First-principles data

Within r2SCAN meta-GGA, the I1 stacking fault on (0001) in GaN in P6₃mc (3% compressive strain normal to the plane, including the work done against the constant normal stress) (remark: not checked against measurements) is found to have a fault energy per unit area of 32.4 mJ/m².

the reaction cyclo[CH2CH2CHCHCH]* → CpH* + H* on Ru/Si-terminated CsCl-type RuSi(110) was studied in harmonic transition-state theory on rev-vdW-DF2 (remark: this method missed its lab check on barriers), where its log10 k_f(200 °C) in s⁻¹ equals 7.6, its log10 k_f(300 °C) in s⁻¹ equals 8.6, its log10 k_f(400 °C) in s⁻¹ equals 9.4 and its log10 of the reverse rate constant in s⁻¹ at 300 °C, per site at unit coverages equals 7.4.

the Ir2Si-terminated MnP-type IrSi(101) / 7 atomic planes of Ta-terminated rock-salt TaN(111) / Ir2Si-terminated MnP-type IrSi(101) junction (bottom/middle/top, surface cell ratio 4:12:4, ε_max = 3.1%, in-plane rotation of close-packed rows between adjacent crystals 13° (lower interface), 13° (upper interface), leads co-oriented) was studied in r2SCAN meta-GGA (remark: an idealized interface; a layer is distorted or partly rebuilt; a lower structure may exist), where its net Bader charge per unit area on the bottom IrSi layer equals -7.0 e/nm², its areal Bader charge density of the TaN equals 14.0 e/nm² and its net areal Bader charge of the upper IrSi layer equals -7.0 e/nm².

the decomposition of chemisorbed or physisorbed Al(C₂H₅)₃F to surface-bound Al(C₂H₅)₃ and F on Al/Rh-terminated RhAl(110) was studied in harmonic transition-state theory on r2SCAN+rVV10//rev-vdW-DF2 (remark: the same calculation in rev-vdW-DF2 missed its lab check on barriers; a bond is so stretched that an adsorbate may be little more than its pieces), where its log10 k_f(200 °C) in s⁻¹ equals 7.1, its log10 k_f(300 °C) in s⁻¹ equals 8.1 and its log10 k_f(400 °C) in s⁻¹ equals 8.8.

substitutional N on the O site in amorphous Ga-Zn-O (Ga:Zn = 1:5) (O site, originally CN = 4 with r(O–Zn) = 1.93, 1.95, 1.95, 2.02 Å) was studied in HSE06 hybrid DFT (remark: a learned potential made the glass; not checked against measurements, and a related check on crystals missed; a single hole may be bound too weakly; one site in one model), where its effective correlation energy U_eff equals 0.34 eV.

a polar o-phase (Pca21) HfO₂ (001) film with 8 layers of metal ions and vacuum on both sides (polar axis ∥ c, H₂O coverage of 2 per 26 Å² cell on each face, face signs from as-cut P) was studied in one-shot HSE06 on r2SCAN+rVV10 orbitals and geometries (remark: not checked against measurements), where its bulk energy of the parent phase with respect to monoclinic P21/c bulk equals 71.9 meV per cation.

Within DD-PBE0 on HSE06 geometries, N on O's site next to a vacancy of O in HfSiO4 in I41/amd (charge +2, spin 1/2, about Cs symmetry, nucleus: O with 1 Si at 1.63 Å and 2 Hf at 2.14 to 2.19 Å, 2.95 Å from the atom with the most spin, mean of 2 alike) (remark: the sign means little, as η is near 1) is found to have a ¹⁷O NQCC of -2.67 MHz.

A Ga atom (bonded to 4 O at 1.83 to 1.88 Å) (the higher in coupling of 2 such) in a-InGaZnO₄ at a low density of 4.75 g/cm³ (undefected host, quenched structure no. 3) was studied in HSE06 on r2SCAN geometries (remark: such values missed their lab check; a learned potential made the glass; the sign means little, as η is near 1), where its ⁷¹Ga quadrupole coupling C_Q (eQV_zz/h) equals 17.7 MHz.